Calculated properties

compound; space group; method; superconducting critical temperature Tc (anisotropic Migdal–Eliashberg) [K]
Ba₂AlGeSi₂; P6̄m2, no. 187; anisotropic Eliashberg theory in PBEsol; 7.0
SrPd2Cd2; I4/mmm; anisotropic Eliashberg theory in PBEsol; 0.0
Li2ZnAl; F-43m; anisotropic Eliashberg theory in PBEsol; 0.0
Zr₂H; Pn3̄m, no. 224; anisotropic Eliashberg theory in PBEsol; 3.9